Calculated properties

1. hydroxylated α-cristobalite SiO2(101) (single silanols, 4.9 OH/nm²), reaction O-WCl5* + H2O → O-WCl4(OH)* + HCl (co-reactant's ligand exchange; following O-H* + WCl6 → O-WCl5* + HCl; the grafted W is bonded to one O of the surface), in-plane supercell area of 1.63 nm²: transition-state theory on RPBE//r²SCAN+rVV10 (remark: r2SCAN+rVV10 missed its lab check on barriers) log10(r/s⁻¹) per free site from the gas at 1 Torr and 100 °C -12.1, log10(r/s⁻¹) per free site from the gas at 1 Torr and 200 °C -9.3, log10(r/s⁻¹) per free site from the gas at 1 Torr and 300 °C -7.4, log10(r/s⁻¹) per free site from the gas at 1 Torr and 400 °C -6.0, log10 of the rate constant (s⁻¹) for reaction from the adsorbed state at 100 °C -5.6, log10 of the rate constant (s⁻¹) for reaction from the adsorbed state at 200 °C -1.8